Simulation summary

1. non-crystalline In–Ga–Zn oxide with [In]:[Ga]:[Zn] = 4:2:3, O atom (bonded to 1 In, 1 Ga and 2 Zn; 3.24 Å from the defect) at an O vacancy (charge 0; the missing O was bonded to 1 In, 1 Ga and 1 Zn; nearest metals In at 1.4 Å, Zn at 1.9 Å, Zn at 2.7 Å, Ga at 3.1 Å and In at 3.4 Å): HSE06 on r2SCAN geometries (remark: such values missed their lab check; a learned potential made the glass) ¹⁷O NMR quadrupolar coupling parameter C_Q 1.23 MHz
2. non-crystalline In–Ga–Zn oxide with [In]:[Ga]:[Zn] = 4:1:1, O atom (bonded to 4 In; 3.24 Å from the defect) at interstitial H (charge -1; as H on metal; nearest metals In at 1.8 Å, In at 2.0 Å, In at 2.4 Å, In at 3.2 Å and In at 3.6 Å): LAK on r2SCAN geometries (remark: such values missed their lab check; a learned potential made the glass; the structure isn't a minimum in HSE06; usually not the lowest form at this charge; includes a lasting rearrangement of the glass; the sign means little, as η is near 1) ¹⁷O NMR quadrupolar coupling parameter C_Q 1.53 MHz
3. amorphous InGaZnO4, O atom (bonded to 1 In and 2 Ga; 2.91 Å from the defect) at interstitial H (charge -1; as H on metal; nearest metals In at 1.8 Å, In at 2.0 Å, Ga at 3.0 Å, Ga at 3.0 Å and In at 3.1 Å): LAK on r2SCAN geometries (remark: such values missed their lab check; a learned potential made the glass; usually not the lowest form at this charge; includes a lasting rearrangement of the glass) ¹⁷O NMR quadrupolar coupling parameter C_Q 4.22 MHz
4. amorphous indium gallium oxide with an atomic In:Ga ratio of 3:1, O atom (bonded to 2 In and 1 Ga; to 3 In and 1 Ga without the defect; 2.92 Å from the defect) at interstitial H (charge +1; as a hydroxyl; nearest metals In at 2.4 Å, Ga at 2.7 Å, In at 2.7 Å, In at 2.8 Å and In at 2.9 Å): r²SCAN (remark: such values missed their lab check; a learned potential made the glass) ¹⁷O NMR quadrupolar coupling parameter C_Q 2.99 MHz, quadrupolar asymmetry 0.79
5. amorphous In-Ga-Zn oxide (In:Ga:Zn = 2:1:1), O atom (bonded to 1 In, 1 Ga and 1 Zn at 1.83 to 2.12 Å), defect-free, quenched sample 2: HSE06 on r2SCAN geometries (remark: such values missed their lab check; a learned potential made the glass) ¹⁷O NMR quadrupolar coupling parameter C_Q 5.19 MHz
6. a-Ga2O3, O atom (bonded to 3 Ga; to 4 Ga without the defect; 2.47 Å from the defect) at interstitial H (charge -1; as H on metal; nearest metals Ga at 1.7 Å, Ga at 1.8 Å, Ga at 2.6 Å, Ga at 3.2 Å and Ga at 3.4 Å): r²SCAN (remark: such values missed their lab check; a learned potential made the glass; usually not the lowest form at this charge) ¹⁷O NMR quadrupolar coupling parameter C_Q 4.25 MHz, quadrupolar asymmetry 0.89
7. amorphous indium zinc oxide with an atomic In:Zn ratio of 1:3, O atom (bonded to 2 In and 2 Zn; 3.18 Å from the defect) at an O vacancy (charge 0; the missing O was bonded to 1 In and 3 Zn; nearest metals Zn at 1.7 Å, Zn at 1.8 Å, In at 2.0 Å, Zn at 2.4 Å and In at 3.3 Å): HSE06 on r2SCAN geometries (remark: such values missed their lab check; a learned potential made the glass) ¹⁷O NMR quadrupolar coupling parameter C_Q -1.65 MHz
8. amorphous In-Ga-Zn oxide (In:Ga:Zn = 10:1:1), O atom (bonded to 3 In and 1 Zn; 3.02 Å from the defect) at interstitial H (charge -1; as a hydroxyl; nearest metals In at 2.6 Å, In at 2.7 Å, In at 2.7 Å, In at 2.8 Å and In at 2.9 Å): LAK on r2SCAN geometries (remark: such values missed their lab check; a learned potential made the glass; it may ionize in a larger cell; metals trap two of the electrons, and in HSE06 such forms are almost never as stable as charge +1) ¹⁷O NMR quadrupolar coupling parameter C_Q -2.70 MHz
9. amorphous In-Ga-Zn oxide (In:Ga:Zn = 2:1:2), O atom (bonded to 2 In and 1 Ga; to 2 In, 1 Ga and 1 Zn without the defect; 2.34 Å from the defect) at an O vacancy holding one H (charge -1; as H on metal; the missing O was bonded to 2 In, 1 Ga and 1 Zn; nearest metals Zn at 1.9 Å, In at 2.0 Å, In at 2.5 Å, Ga at 2.6 Å and Zn at 3.2 Å): r²SCAN (remark: such values missed their lab check; a learned potential made the glass; metals trap two of the electrons, and in HSE06 such forms are almost never as stable as charge +1) ¹⁷O NMR quadrupolar coupling parameter C_Q 4.52 MHz, quadrupolar asymmetry 0.62
10. amorphous In-Ga-Zn oxide (In:Ga:Zn = 1:1:2), O atom (bonded to 1 In, 1 Ga and 2 Zn at 1.95 to 2.16 Å), defect-free, quenched sample 4: HSE06 on r2SCAN geometries (remark: such values missed their lab check; a learned potential made the glass) ¹⁷O NMR quadrupolar coupling parameter C_Q -2.25 MHz
11. non-crystalline In–Ga–Zn oxide with [In]:[Ga]:[Zn] = 1:3:6, O atom (bonded to 3 Zn; 2.93 Å from the defect) at an O vacancy (charge 0; the missing O was bonded to 4 Zn; nearest metals Zn at 1.6 Å, Zn at 1.7 Å, Zn at 1.8 Å, Zn at 1.9 Å and Zn at 2.7 Å): HSE06 on r2SCAN geometries (remark: such values missed their lab check; a learned potential made the glass; the sign means little, as η is near 1) ¹⁷O NMR quadrupolar coupling parameter C_Q 4.35 MHz
12. non-crystalline In–Ga–Zn oxide with [In]:[Ga]:[Zn] = 5:1:6, O atom (bonded to 1 In, 1 Ga and 1 Zn; 2.83 Å from the defect) at an O vacancy holding one H (charge +1; as H on metal; the missing O was bonded to 1 In, 1 Ga and 2 Zn; nearest metals Ga at 1.8 Å, Zn at 2.0 Å, In at 2.1 Å, Zn at 2.7 Å and Zn at 3.0 Å): HSE06 on r2SCAN geometries (remark: such values missed their lab check; a learned potential made the glass) ¹⁷O NMR quadrupolar coupling parameter C_Q 5.11 MHz
13. non-crystalline In–Ga–Zn oxide with [In]:[Ga]:[Zn] = 5:1:3, O atom (bonded to 3 In and 1 Zn; 2.83 Å from the defect) at an O vacancy holding one H (charge +1; as H on metal; the missing O was bonded to 3 In and 1 Zn; nearest metals In at 2.0 Å, In at 2.2 Å, Zn at 2.2 Å, In at 2.7 Å and In at 3.5 Å): HSE06 on r2SCAN geometries (remark: such values missed their lab check; a learned potential made the glass) ¹⁷O NMR quadrupolar coupling parameter C_Q -1.84 MHz
14. non-crystalline In–Ga–Zn oxide with [In]:[Ga]:[Zn] = 3:1:2, O atom (bonded to 3 In and 1 Ga; 3.26 Å from the defect) at an O vacancy holding one H (charge +1; as H on metal; the missing O was bonded to 2 In, 1 Ga and 1 Zn; nearest metals In at 2.0 Å, In at 2.2 Å, Ga at 2.3 Å, Zn at 2.9 Å and Ga at 3.3 Å): LAK on r2SCAN geometries (remark: such values missed their lab check; a learned potential made the glass; the sign means little, as η is near 1) ¹⁷O NMR quadrupolar coupling parameter C_Q 3.31 MHz
15. non-crystalline In–Ga–Zn oxide with [In]:[Ga]:[Zn] = 2:2:1, O atom (bonded to 1 In, 1 Ga and 1 Zn; 1.67 Å from the defect) at interstitial H (charge +1; as a hydroxyl; nearest metals Ga at 2.3 Å, Ga at 2.4 Å, Ga at 2.6 Å, Zn at 2.7 Å and In at 2.7 Å): r²SCAN (remark: such values missed their lab check; a learned potential made the glass) ¹⁷O NMR quadrupolar coupling parameter C_Q 4.32 MHz, quadrupolar asymmetry 0.85
16. amorphous gallium zinc oxide with an atomic Ga:Zn ratio of 1:5, O atom (bonded to 1 Ga and 2 Zn; 3.09 Å from the defect) at an O vacancy (charge +2; the missing O was bonded to 1 Ga and 2 Zn; nearest metals Zn at 2.3 Å, Zn at 2.6 Å, Zn at 2.7 Å, Zn at 2.7 Å and Ga at 3.1 Å): r²SCAN (remark: such values missed their lab check; a learned potential made the glass; includes a lasting rearrangement of the glass; the sign means little, as η is near 1) ¹⁷O NMR quadrupolar coupling parameter C_Q -3.66 MHz, quadrupolar asymmetry 0.94